Calculated properties

formula	symmetry	method	formation energy [eV/atom]
BeF4RbTl	P21/m	r2SCAN meta-GGA	-2.95
WCo2Ni6	C2/m	r2SCAN meta-GGA	0.05